Simulation summary

(0001)-oriented ruthenium with 7.9 × 10¹⁴ chlorine atoms/cm² added to its bare surface, recoil ejection of RuCl from the surface, kick along the outward normal to the group fragment of 1 Ru and 1 Cl as a whole with ligands that it shared with its neighbours, which has 9 Ru-Ru, 2 Ru-Cl and 2 Cl-Ru bonds to the surface and whose Ru lies 2.09 Å below the highest atom, 0.76 nm² cell at 0 K, one trajectory after a recoil of 10.08 eV / r2SCAN molecular dynamics / kinetic energy of the fragment of 1 Ru and 1 Cl along the normal (at 129.54 fs): 2.79 eV / kinetic energy of the fragment of 1 Ru and 1 Cl along the normal (at 154.46 fs): 2.23 eV / kinetic energy of the fragment of 1 Ru and 1 Cl along the normal (at 183.98 fs): 1.73 eV / kinetic energy of the fragment of 1 Ru and 1 Cl along the normal (at 218.86 fs): 1.19 eV / kinetic energy of the fragment of 1 Ru and 1 Cl along the normal (at 263.52 fs): 0.84 eV